w-AlN, (B_Al–Sc_Al) defect complex, charge 0, C1 symmetry, local vibrational mode: the highest of 2, mainly a stretch of N-B, in a phonon gap / PBEsol at r2SCAN's lattice (remark: its lab check passed, but had no case like this) / harmonic wavenumber: 618 cm-1
uncovered (111) face of rhodium, band of the symmetric N-H stretch of NH2 bonded to N and Rh (one mode per cell) at the reacting site after the step N2H4 → NHNH2* + H* (N2H4 dissociates at a bond to H), cell area 1.0 nm² / r2SCAN+rVV10 (remark: such values missed their lab check in r2SCAN+rVV10; the product may have lower forms) / harmonic wavenumber: 3358 cm-1 / anharmonic wavenumber (Morse estimate): 3187 cm-1 / harmonic wavenumber with D in place of H: 2421 cm-1
(101) facet of SiO₂ (α-cristobalite) terminated by NH₂ at an areal density of 4.9 nm⁻², band of the antisymmetric N-H stretch of NH2 bonded to Si (2 modes per cell) at the reacting site after the step N-H* + HfCl4 → N-HfCl3* + HCl, cell area 1.6 nm² / HSE06-D3(BJ) (remark: such values missed their lab check in r2SCAN+rVV10; one of several forms of this termination; the product may have lower forms) / harmonic wavenumber (intensity-weighted mean): 3609 cm-1
bare (1̄11) surface of monoclinic ZrO₂, band of the Hf-Cl stretch of Cl bonded to Hf (one mode per cell) at the reacting site before the step HfCl3* → HfCl2* + Cl* (earlier: HfCl4 dissociates at its bond to Cl), cell area 1.3 nm² / rev-vdW-DF2 (remark: such values missed their lab check in r2SCAN+rVV10) / harmonic wavenumber: 384 cm-1
a-InGaZnO₄ terminated by OH at an areal density of 6.9 nm⁻², band of the bend of OH bonded to two Zn (the highest in wavenumber of 3 such; one mode per cell) at the reacting site before the step O-MoO2Cl* + H2O → O-MoO2(OH)* + HCl (earlier: MoO2Cl2 binds at O-H and loses Cl as HCl), cell area 1.2 nm² / r2SCAN+rVV10 (remark: such values missed their lab check in r2SCAN+rVV10; one small patch, and a learned potential made the glass) / harmonic wavenumber: 863 cm-1 / harmonic wavenumber with D in place of H: 631 cm-1
uncovered (110) face of molybdenum, band of the up-and-down vibration of H bonded to three Mo (mixed with the in-plane vibration of H bonded to three Mo; one mode per cell) at the reacting site after the step Et* → CH2=CH2* + H* (earlier: Et is adsorbed alone), cell area 1.1 nm² / rev-vdW-DF2 (remark: such values missed their lab check in r2SCAN+rVV10; the product may have lower forms) / harmonic wavenumber: 1163 cm-1
bare Ru(0001), band of the C-C stretch of CH bonded to two C and Ru (mixed with the bend of CH bonded to two C and two Ru; the 4th highest in wavenumber of 4 such; one mode per cell) at the reacting site after the step RuCp2 → C10H9Ru* + H* (RuCp2 dissociates at a C-H bond of a ring), 1.0 nm² cell / r2SCAN+rVV10 (remark: such values missed their lab check in r2SCAN+rVV10; the product may have lower forms) / harmonic wavenumber: 1074 cm-1 / harmonic wavenumber with D in place of H: 996 cm-1
OH-terminated α-Al₂O₃(0001) with 15.3 bridging OH nm⁻², band of the Hf-O stretch of O bonded to two Al and Hf (mixed with the Al-O stretch of O bonded to two Al and Hf; one mode per cell) at the reacting site after the step O-HfCl3* + H2O → O-HfCl2(OH)* + HCl (earlier: HfCl4 binds at O-H and loses Cl as HCl), cell area 1.4 nm² / r2SCAN+rVV10 (remark: such values missed their lab check in r2SCAN+rVV10; the product may have lower forms) / harmonic wavenumber: 772 cm-1 / harmonic wavenumber with D in place of H: 767 cm-1
bare W(110), band of the scissor of CH2 bonded to C and S (one mode per cell) at the reacting site after the step EtSH → SEt* + H* (EtSH dissociates at a bond to H), 1.1 nm² cell / r2SCAN+rVV10 (remark: such values missed their lab check in r2SCAN+rVV10; the product may have lower forms) / harmonic wavenumber: 1444 cm-1
hexagonal GaN, (As_N–P_N) defect complex, charge 0, C1 symmetry, local vibrational mode: the highest of 3, mainly a stretch of Ga-P, in a phonon gap / RPBE at r2SCAN's lattice (remark: its lab check passed, but had no case like this) / harmonic wavenumber: 488 cm-1
2H-MoS₂, (Cl_S–N_S) defect complex, 2H polytype, at the measured lattice, charge 0, C3v symmetry, local vibrational mode: the 2nd highest of 3 / HSE06 / harmonic wavenumber: 577 cm-1
a-HfO₂ terminated by OH at an areal density of 6.7 nm⁻², band of the bend of OH bonded to two Hf (mixed with the antisymmetric Hf-O stretch of O bonded to two Hf; the 4th highest in wavenumber of 5 such; one mode per cell) at the reacting site before the step O-HfCl3* + H2O → O-HfCl2(OH)* + HCl (earlier: HfCl4 binds at O-H and loses Cl as HCl), cell area 1.2 nm² / PBEsol (remark: such values missed their lab check in r2SCAN+rVV10; one small patch, and a learned potential made the glass) / harmonic wavenumber: 812 cm-1
H-passivated Si(100)-2×1 surface made up of H–Si–Si–H dimers, band of the C-H stretch of CH2 bonded to C and N (the highest in wavenumber of 4 such; one mode per cell) at the reacting site after the step Si-H* + Hf(NEt2)4 → Si-Hf(NEt2)3* + HNEt2, cell area 1.2 nm² / PBEsol (remark: the product may have lower forms) / harmonic wavenumber: 2977 cm-1
HfZrO₄ (Pc, No. 7), (Ta_Hf–Hᵢ) defect complex, polar orthorhombic phase, Hf and Zr in alternate (001) planes, charge -1, C1 symmetry, local vibrational mode: the 3rd highest of 3 / RPBE at r2SCAN's lattice / harmonic wavenumber: 949 cm-1
TiN(111) with a full layer of O where the next N would be and H on 1/3 of those O, band of the rock of CH3 bonded to Si (the highest in wavenumber of 3 such; 3 modes per cell) at the reacting site after the step O-H* + SiMe3(NMe2) → O-SiMe3* + HNMe2, cell area 0.9 nm² / rev-vdW-DF2 (remark: such values missed their lab check in r2SCAN+rVV10; an idealized termination; the product may have lower forms) / harmonic wavenumber (intensity-weighted mean): 851 cm-1
diamond-cubic Ge (Fd3̄m, No. 227), (B_Ge–Liᵢ) defect complex, at the measured lattice, charge 0, C3v symmetry, local vibrational mode: the highest of 4, mainly a stretch of Ge-B / PBEsol (remark: may depend on the cell's size and k-points) / harmonic wavenumber: 569 cm-1